Calculated properties

GdBeSi (P63/mmc) / r2SCAN / incompressibility 95 GPa
As4 Cs1 F1 O6 (Amm2, #38) / rev-vdW-DF2 / mass density 3.93 g/cc
Mn1 Ni2 S2 (P-3m1, #164) / r2SCAN / maximum magnetic moment on an individual atom 4.15 μ_B / Js 0.52 T / magnitude of the spin polarization at the Fermi level 68 % / energy of the lowest non-ferromagnetic order relative to the ferromagnetic state 34 meV per magnetic atom
Li1 Mg1 O4 V1 Zn1 (P41, #76) / r2SCAN+U (remark: the magnetic order is undecided) / maximum magnetic moment on an individual atom 1.53 μ_B / Js 0.31 T / energy of the lowest non-ferromagnetic order relative to the ferromagnetic state 0.0 meV per magnetic atom
Cu2 Re1 Sc1 Zr2 (P-3m1, #164) / r2SCAN / calculated band gap 0.00 eV
F6 Fe1 Ga1 Na1 (P42nm, #102) / r2SCAN / formation energy per atom -2.77 eV atom⁻¹
C2H2NI (C2/m) / HSE06 / calculated lowest direct bandgap 3.49 eV
Cs1 F5 Pd1 (P-1, #2), spin-paired calculation / r2SCAN+rVV10 / formation energy per atom -2.06 eV atom⁻¹
LuBiO2Cl2 (P4mm) / r2SCAN+rVV10 / mass density 7.92 g/cc / energy relative to competing phases 28 meV atom⁻¹ / cohesive energy 5.03 eV atom⁻¹
Cl1 Mo1 S1 (P-1, #2) / HSE06 / calculated lowest direct bandgap 1.69 eV
Ba2 O6 Os1 Sc1 (Cmcm, #63) / r2SCAN / cell volume per atom 13.6 Å^3/atom
TaNb2Co2Si3 (Cmcm) / PBE / cell volume per atom 13.9 Å^3/atom
LiCl·6H2O (C2, #5) / r2SCAN / formation energy per atom -1.12 eV atom⁻¹
Cs3 F4 S2 Sb1 (P1, #1) / r2SCAN+rVV10 / mass density 4.13 g/cc / cohesive energy 3.67 eV atom⁻¹
Al1 K2 P2 Rb1 (Ibam, #72) / HSEsol / cell volume per atom 29.5 Å^3/atom
rhombohedral BiAlO3 (R3c, #161) / r2SCAN / shear modulus of elasticity 71.8 GPa / E 183 GPa
O3 Ti2 Zr1 (P-62m, #189) / PBE / shear modulus of elasticity 120 GPa / E 300 GPa
Na3BO3 (P-62m) / QSGW / Eg^dir (QSGW) 9.03 eV
Ag1 Au1 Cl6 Rb2 (I4/mmm, #139) / HSEsol / calculated lowest direct bandgap 1.43 eV / mass density 4.09 g/cc / energy relative to competing phases 8 meV atom⁻¹
Cs1 F5 Si1 (Pnma, #62) / r2SCAN / magnetic moment 0.00 Bohr magnetons per atom
Nb2 S1 Se3 (P3m1, #156) / r2SCAN+rVV10 (remark: the magnetic order is undecided) / magnetic moment 0.28 Bohr magnetons per atom
Ni2Be9B (R3m) / r2SCAN / mass density 3.70 g/cc / energy relative to competing phases 170 meV atom⁻¹ / cohesive energy 4.21 eV atom⁻¹ / DOS at the Fermi level 0.15 per eV per atom
La1 Li1 Mn1 Te3 (Cmcm, #63) / r2SCAN / maximum magnetic moment on an individual atom 4.47 μ_B / Js 0.00 T / energy of the lowest non-ferromagnetic order relative to the ferromagnetic state -11 meV per magnetic atom
ThUSb2S2 (P4/nmm) / r2SCAN (remark: the magnetic order is undecided) / maximum magnetic moment on an individual atom 2.60 μ_B / Js 0.22 T / magnitude of the spin polarization at the Fermi level 23 % / energy of the lowest non-ferromagnetic order relative to the ferromagnetic state 1 meV per magnetic atom